Calculated properties

Task: estimate the HSE06 hybrid DFT result for neutral La on the Ag site in La4Ag2O (lanthanum silver oxide) [I4/mmm, no. 139] (35-site supercell, all Δμ = 0 relative to the elemental phases) (remark: doubtful: it includes the strain energy of another functional's geometry).
Answer: defect formation energy 1.65 eV

Task: estimate the HSE06 hybrid DFT result for neutral interstitial Sn in Mg9InSn2 intermetallic [P4/mmm, no. 123] (24-site supercell, all Δμ = 0 relative to the elemental phases) (remark: doubtful: it includes the strain energy of another functional's geometry).
Answer: defect formation energy 2.31 eV

Task: estimate the rVV10 result for a neutral Bi vacancy in LaBiTe [Pnma] (24-atom cell, from the pure elements) (remark: doubtful: it includes the strain energy of another functional's geometry).
Answer: defect formation energy 1.25 eV

Q: What does r2SCAN meta-GGA give for neutral Se on the Zn site (site 4 of 5) in ordered Hg0.375Zn0.625S0.375Se0.625 [P3m1, no. 156] (48-site supercell, all Δμ = 0 relative to the elemental phases)?
A: The defect formation energy is 3.23 eV.

Task: estimate the LAK result for a neutral In monovacancy (site 2 of 2) in CaIn2PbBr6 (calcium indium lead bromide) [R3, no. 146] (30-site supercell, all Δμ = 0 relative to the elemental phases) (remark: doubtful: it includes the strain energy of another functional's geometry).
Answer: defect formation energy 1.75 eV

Task: estimate the DFT (PBEsol) result for a neutral Y vacancy (6-fold site) in Y4TeSe2 [R-3m] (28-atom cell, from the pure elements).
Answer: defect formation energy 1.39 eV

Task: estimate the r2SCAN meta-GGA result for neutral Cu on the Sn site in Ag2CuSnSe4 (silver copper tin selenide) [I-4, no. 82] (32-site supercell, all Δμ = 0 relative to the elemental phases).
Answer: defect formation energy 1.78 eV

Task: estimate the HSE06 hybrid DFT result for a neutral Hf monovacancy (next to 1 C and 3 N) in Hf2CN [R3m, no. 160] (28-site supercell, all Δμ = 0 relative to the elemental phases) (remark: doubtful: it includes the strain energy of another functional's geometry).
Answer: defect formation energy 3.92 eV

Task: estimate the r2SCAN meta-GGA result for a neutral N vacancy (next to 1 Hf and 5 Zr) in HfZr4MoN6 [Pm] (24-atom cell, from the pure elements).
Answer: defect formation energy 3.58 eV

Q: What does DFT (PBEsol) give for a neutral Si interstitial in Si13C [Imm2] (28-atom cell, C-rich)?
A: The defect formation energy is 1.56 eV.

Task: estimate the SCAN+rVV10 result for neutral Ga on the Sn site in Ti6GaSn2 intermetallic [P31m, no. 157] (27-site supercell, all Δμ = 0 relative to the elemental phases) (remark: doubtful: it includes the strain energy of another functional's geometry).
Answer: defect formation energy 0.14 eV

Q: What does BEEF-vdW give for a neutral Ta vacancy (site 5 of 5) in Ta5WCN5 [Pm] (24-atom cell, from the pure elements) (remark: doubtful: it includes the strain energy of another functional's geometry)?
A: The defect formation energy is 3.31 eV.

Q: What does HSE06 hybrid DFT give for a neutral Ag monovacancy in AgAu3Sn intermetallic [C2/c, no. 15] (30-site supercell, all Δμ = 0 relative to the elemental phases) (remark: doubtful: it includes the strain energy of another functional's geometry)?
A: The defect formation energy is 0.23 eV.

Task: estimate the HSE06 hybrid DFT result for a neutral Pd monovacancy (site 3 of 4) in YNb2Pd9 intermetallic [I4/mmm, no. 139] (24-site supercell, all Δμ = 0 relative to the elemental phases) (remark: doubtful: it includes the strain energy of another functional's geometry).
Answer: defect formation energy 2.13 eV

Task: estimate the r2SCAN meta-GGA result for a neutral N monovacancy in pyrite-type PdN2 (48-atom supercell, Pd-rich conditions) (remark: doubtful).
Answer: defect formation energy 2.99 eV

Task: estimate the SevenNet-0 (machine-learned potential) result for a neutral Cl monovacancy in Tl2TiFCl4 [P4/mmm, no. 123] (32-site supercell, all Δμ = 0 relative to the elemental phases).
Answer: defect formation energy 2.60 eV

Task: estimate the SevenNet-l3i5 (machine-learned potential) result for a neutral Cd monovacancy (site 2 of 3) in ordered CdS0.2Te0.8 [I-4m2, no. 119] (30-site supercell, all Δμ = 0 relative to the elemental phases).
Answer: defect formation energy 1.56 eV

Task: estimate the optB88-vdW result for neutral Ti on the Zr site in ordered Zr0.5Ti0.5Zn2 [F-43m, no. 216] (24-site supercell, all Δμ = 0 relative to the elemental phases) (remark: doubtful: it includes the strain energy of another functional's geometry).
Answer: defect formation energy 0.35 eV

Task: estimate the SevenNet-l3i5 (machine-learned potential) result for neutral interstitial Yb in YbPdBi intermetallic [F-43m, no. 216] (24-site supercell, all Δμ = 0 relative to the elemental phases).
Answer: defect formation energy -1.03 eV

Task: estimate the BEEF-vdW result for a neutral Al monovacancy (site 1 of 3) in CoPtNi3Al3 intermetallic [P4mm, no. 99] (32-site supercell, all Δμ = 0 relative to the elemental phases) (remark: doubtful: it includes the strain energy of another functional's geometry).
Answer: defect formation energy 2.01 eV

Task: estimate the MACE-MPA-0 (machine-learned potential) result for a neutral Br interstitial in YTlGeBr6 [P312] (27-atom cell, from the pure elements).
Answer: defect formation energy -0.43 eV

Q: What does WC give for a neutral S monovacancy (site 1 of 3) in a sheet of PtNb2S6 (platinum niobium sulfide) (27-site supercell, all Δμ = 0 relative to the elemental phases)?
A: The defect formation energy is 2.70 eV.

Task: estimate the SevenNet-l3i5+D3(BJ) (machine-learned potential) result for a neutral Ne interstitial defect in LiBaAlF6 (lithium barium aluminum fluoride) [P312, no. 149] (27-site supercell, all Δμ = 0 relative to the elemental phases).
Answer: defect formation energy 0.65 eV

Task: estimate the PET-OMat-S (machine-learned potential) result for a neutral N interstitial defect in TaNb2Ir intermetallic [P42/mmc, no. 131] (32-site supercell, all Δμ = 0 relative to the elemental phases).
Answer: defect formation energy 0.91 eV

Q: What does MACE-MPA-0 (machine-learned potential) give for neutral Pt on the Cu site (site 2 of 3) in Pt6AuCu5 intermetallic [Immm, no. 71] (36-site supercell, all Δμ = 0 relative to the elemental phases)?
A: The defect formation energy is 0.19 eV.

Task: estimate the TM result for neutral interstitial O in K3BiO4 (potassium bismuth oxide) [P-1, no. 2] (32-site supercell, all Δμ = 0 relative to the elemental phases) (remark: doubtful: it includes the strain energy of another functional's geometry).
Answer: defect formation energy 0.27 eV

Task: estimate the PET-OMAD-S (machine-learned potential) result for a neutral Mg monovacancy in Mg2LaZn4 intermetallic [I4/mmm, no. 139] (28-site supercell, all Δμ = 0 relative to the elemental phases).
Answer: defect formation energy 0.91 eV

Q: What does DFT (PBEsol) give for neutral As on the Sb site (site 3 of 5) in In7As2Sb5 [P1, no. 1] (42-site supercell, all Δμ = 0 relative to the elemental phases)?
A: The defect formation energy is -0.18 eV.

Task: estimate the r2SCAN+D3(BJ)-ATM result for a neutral Sc interstitial in Sc3Ag3InSe8 [R-3m] (30-atom cell, from the pure elements).
Answer: defect formation energy -4.66 eV

Q: What does HSE06 hybrid DFT give for a neutral Ge vacancy in Sc4GeSe3 [I4/mmm] (32-atom cell, from the pure elements) (remark: doubtful: it includes the strain energy of another functional's geometry)?
A: The defect formation energy is 3.10 eV.

Task: estimate the DFT (PBEsol) result for a neutral Se interstitial in Ag2SnSe3 [Cm] (36-atom cell, from the pure elements).
Answer: defect formation energy 0.78 eV

Task: estimate the BEEF-vdW result for a neutral Si vacancy (site 1 of 3) in La2Pt3GaSi4 [P-4m2] (30-atom cell, from the pure elements) (remark: doubtful: it includes the strain energy of another functional's geometry).
Answer: defect formation energy 1.45 eV